At the HSE06 level, the point defect Cl(S) in sodium lutetium sulfide [#166] (remark: further charges may be stable) shows a (0/1+) defect level above the top of the valence band of 3.23 eV and a donor ionization energy (0/1+) of 0.05 eV.
At the r2SCAN with HSE06 band edges level, C on O's site in KAgO [I4/mmm] shows a (1+/2+) defect level above the top of the valence band of 0.07 eV, a (1+/2+) defect level below the bottom of the conduction band of 2.87 eV, a (0/1+) defect level above the top of the valence band of 1.66 eV, a donor ionization energy (0/1+) of 1.28 eV, an acceptor ionization energy (1-/0) of 2.30 eV and a (1-/0) defect level below the bottom of the conduction band of 0.64 eV.
According to r2SCAN with HSE06 band edges, O vacancy in Hf3ZrO8 [P1] (site 1a at 0.34 0.64 0.6) (remark: further charges may be stable) has a (1+/2+) defect level above the top of the valence band of 3.52 eV, a (1+/2+) defect level below the bottom of the conduction band of 2.26 eV, a (0/1+) defect level above the top of the valence band of 4.04 eV and a donor ionization energy (0/1+) of 1.74 eV.
According to HSE06, the point defect Clᵢ in matlockite-type strontium fluoride chloride [#129] has a (1-/1+) defect level above the top of the valence band of 2.53 eV and a (1-/1+) defect level below the bottom of the conduction band of 4.84 eV.
At the HSE06 level, the F(O)–Hf(Zr) pair in monoclinic zirconium oxide shows a (0/1+) defect level above the top of the valence band of 5.09 eV and a donor ionization energy (0/1+) of 0.12 eV.
At the HSE06 level, the point defect Hᵢ in barium disulfide [#15] (remark: further charges may be stable) shows a (1-/1+) defect level above the top of the valence band of 1.53 eV and a (1-/1+) defect level below the bottom of the conduction band of 1.18 eV.
According to HSE06, the point defect Br(S) in CdBiS₂Br [#12] (on the 4i (0.08, 0, 0.76) site) has a (1-/1+) defect level above the top of the valence band of 2.38 eV and a (1-/1+) defect level below the bottom of the conduction band of 0.20 eV.
According to DD-RSH-CAM, the point defect Vac(K) in HfKS₂F [#11] (remark: further charges may be stable) has an acceptor ionization energy (1-/0) of 0.84 eV and a (1-/0) defect level below the bottom of the conduction band of 2.86 eV.
According to HSE06, O on S's site in rock-salt CaS [Fm-3m] (remark: further charges may be stable) has a (0/2+) defect level above the top of the valence band of 0.06 eV and a (0/2+) defect level below the bottom of the conduction band of 3.35 eV.
According to r2SCAN with HSE06 band edges, the point defect C(Ga) in ZB gallium(III) arsenide has a (0/1+) defect level above the top of the valence band of 0.86 eV, a donor ionization energy (0/1+) of 0.49 eV, an acceptor ionization energy (1-/0) of 1.20 eV and a (1-/0) defect level below the bottom of the conduction band of 0.16 eV. Measurements on GaAs (F-43m) find a defect level below the conduction band of 6 meV (for C, donor) and a defect level below the conduction band of 0.006 eV (for C, simple donor). Measurements on GaAs (zincblende, F-43m) find a defect level above the valence band of 0.026 eV (for C, acceptor).
According to HSE06, the point defect Hᵢ in sulvanite-type copper vanadium selenide has a (0/1+) defect level above the top of the valence band of 0.36 eV, a donor ionization energy (0/1+) of 1.37 eV, an acceptor ionization energy (1-/0) of 1.61 eV and a (1-/0) defect level below the bottom of the conduction band of 0.12 eV.
According to DD-RSH-CAM, the point defect Se(Sb) in half-Heusler PdYSb [#216] has a (0/1+) defect level above the top of the valence band of 0.25 eV and a donor ionization energy (0/1+) of 0.03 eV.
At the HSE06 level, the point defect Cr(Li) in lithium tantalum niobium oxide (Li₄TaNb₃O₁₂) [#146] (Wyckoff position 3a (0, 0, 0.5)) (remark: further charges may be stable) shows a (1+/2+) defect level above the top of the valence band of 4.41 eV and a (1+/2+) defect level below the bottom of the conduction band of 0.70 eV.
At the DD-RSH-CAM level, the point defect Vac(P) in CdSiAsP [#24] (remark: further charges may be stable) shows a (1+/3+) defect level above the top of the valence band of 0.24 eV, a (1+/3+) defect level below the bottom of the conduction band of 1.60 eV, a (0/1+) defect level above the top of the valence band of 0.62 eV, a donor ionization energy (0/1+) of 1.22 eV, an acceptor ionization energy (1-/0) of 0.84 eV and a (1-/0) defect level below the bottom of the conduction band of 1.00 eV.
According to r2SCAN with HSE06 band edges, the point defect Vac(La) in lanthanum oxytelluride [#139] has an acceptor ionization energy (1-/0) of 0.02 eV, a (1-/0) defect level below the bottom of the conduction band of 2.76 eV, a (2-/1-) defect level above the top of the valence band of 0.07 eV, a (2-/1-) defect level below the bottom of the conduction band of 2.71 eV, a (3-/2-) defect level above the top of the valence band of 0.15 eV and a (3-/2-) defect level below the bottom of the conduction band of 2.63 eV.
According to HSE06, the point defect F(Se) in Ag₅PO₄Se [#129] has a (0/1+) defect level above the top of the valence band of 0.42 eV, a donor ionization energy (0/1+) of 0.94 eV, an acceptor ionization energy (1-/0) of 0.66 eV and a (1-/0) defect level below the bottom of the conduction band of 0.69 eV.